First-principles data

Calculations on ordered H3In0.5Ga0.5NF3 (Cm, monoclinic) ((001) in-plane biaxial strain of +2%, no out-of-plane cell relaxation) with r2SCAN meta-GGA (remark: doubtful) yield a directional harmonic mean hole mass ⟨1/mh*⟩⁻¹ of 4.391 m0.